Simulation summary

formula  symmetry  system  theory  remark  result
amorphous HfO2 with 6.7 F per nm²  -  Cl atom (in ClMoO2; bonded to Mo) of reacted MoO2Cl2 (split into ClMoO2 (on Hf and O) and Cl (on Hf)), coverage 0.84 per nm²  r²SCAN ΔSCF on r²SCAN+rVV10 geometries  its lab check passed, but had no case like this; one small patch, and a learned potential made the glass; the surface is metastable, as it has a lower form; other products may be lower  Cl 2p3/2 BE (vs. E_vac of the adsorbate-free surface, one-point calibration to experiment) 205.37 eV
amorphous ternary oxide containing indium and zinc in a mole ratio of 1 to 5  -  In atom (bonded to 5 O; 1.80 Å from the defect) at an O vacancy (charge +2; the missing O was bonded to 2 In and 2 Zn; nearest metals In at 1.8 Å, Zn at 2.2 Å, Zn at 2.5 Å, In at 2.9 Å and Zn at 3.2 Å)  DFT (r2SCAN)  not checked against measurements; a learned potential made the glass; without the cell's charged background, about 0.2 eV higher per unit of positive charge; with the core hole its sign may differ  In 1s binding energy shift in the initial-state approximation, relative to the In mean in the pristine film 0.32 eV; ΔEB(In 1s, initial state) with respect to the same site in the defect-free cell 0.88 eV
Si(111) with one H bonded to every outermost Si atom  -  etch step (*Si)3SiH + HBr(g) → (*Si)3SiBr + H2(g) (HBr replacing H), A = 1.15 nm² per surface cell  rev-vdW-DF2//r²SCAN+rVV10  not checked against measurements  E_ads before reaction (negative = bound) -0.14 eV; E_rxn, isolated reactants to isolated products -0.96 eV; reaction energy to the adsorbed products, referenced to the separated reactants, excluding desorption -1.00 eV; product desorption energy 0.04 eV
clean Ru(0001) vs. a-Si₃N₄ bearing 4.3 NH₂/nm² and 4.3 NH/nm²  -  initial uptake of bis(ethylcyclopentadienyl)ruthenium after the inhibitor diethyl sulfide (100 Pa; a layer with a one-molecule gap in each cell wherever it stays), precursor partial pressure 10 Pa  transition-state theory on optB88-vdW//r²SCAN+rVV10 (no better than guessing on published processes)  r2SCAN+rVV10 missed its lab check on sticking probabilities; first steps on ideal surfaces, not a film's selectivity; one patch of a glass that a learned potential made; the slab has a lower form; this approach missed its lab check on selectivity; uptake on Ru(0001) is rough; uptake on Si3N4 is rough  log10 uptake rate on Ru(0001) minus log10 uptake rate on Si₃N₄ at 150 °C 19.9; log10 uptake rate on Ru(0001) minus log10 uptake rate on Si₃N₄ at 250 °C 16.2; log10 uptake rate on Ru(0001) minus log10 uptake rate on Si₃N₄ at 350 °C 13.6
gas-phase reaction Mo(iPr)Cl5 → MoCl5 + iPr  -  -  PBE0-D3(BJ)  -  reactant Mo-C distance to the leaving group 2.267 Å; sum of Wiberg-Mayer bond orders to the leaving ligand 0.70; k_rel (relaxed force constant) of the bond undergoing dissociation 92 N/m; q_Bader(LG), reactant (LG = leaving group) 0.16 e; vertical electronic dissociation energy (unrelaxed fragments) 172 kJ mol⁻¹
reaction 3 MoBr4(g) + 7/2 SiH2I2(g) → Mo3Si(s) + 5/2 SiBr2(g) + 7 HBr(g) + 7 I(g)  -  -  ωB97M-V with measured sublimation enthalpies and rev-vdW-DF2's formation energy of the solid  this method missed its lab check  enthalpy change of the reaction at 298 K 9.15 eV
α-quartz silica  -  N atom occupying an O lattice site paired with a C atom occupying a Si lattice site (NO–CSi), charge -1, C1 symmetry, atom: the defect's C, with 1 N and 3 O as neighbours  DFT (r2SCAN)  the structure may be metastable in r2SCAN  maximum eigenvalue of the atom's 3×3 on-site Hessian block (all other atoms frozen) 51.0 eV/Å²; intermediate principal value of the onsite force-constant tensor Φii (all other atoms clamped) 27.9 eV/Å²; smallest eigenvalue of the on-site force-constant matrix with all other atoms held fixed 20.8 eV/Å²
monoclinic IGZO (InGaZnO₄)  P2/m, monoclinic  Au interstitial migration, with its cations ordered, path: the lowest for long-range travel along one line, charge +1  hybrid DFT (HSE06)  depends on the cell's size; a rival form or path lies close; not checked against measurements  migration volume (positive if pressure raises the barrier) -5.1 Å^3; slope of migration energy vs. tensile biaxial strain in the (001) plane 116 meV/%; slope of the hopping barrier versus tensile strain for uniaxial loading along [100] 99 meV/%